Calculated properties

MoFe<sub>3</sub>Co [Cm] by PBEsol => mean distance from Fe to its 14 nearest neighbours 2.642 Å